DFT results

When Zn3AsTe2 (P63mc) is calculated with r2SCAN+rVV10, the theoretical density is 5.65 g/cm³, the energy above the convex hull of competing phases is 118 meV per atom, the crystal binding energy relative to isolated atoms is 2.49 eV atom⁻¹ and the density of states at the Fermi level is 0.37 per eV per atom.
We ran r2SCAN on BaZr₄N₆ (P2₁/m) and found that its theoretical density is 5.69 g/cm³, its energy above the convex hull of competing phases is -40 meV per atom and its crystal binding energy relative to isolated atoms is 6.61 eV atom⁻¹.
We ran r2SCAN on Ca2V2O7 (P-1) and found that its theoretical density is 3.38 g/cm³, its energy above the convex hull of competing phases is -46 meV per atom and its crystal binding energy relative to isolated atoms is 6.05 eV atom⁻¹.
When Tm3Ni6Cu2 (Im-3m) is calculated with r2SCAN, the theoretical density is 10.10 g/cm³, the energy above the convex hull of competing phases is 21 meV per atom and the density of states at the Fermi level is 0.31 per eV per atom.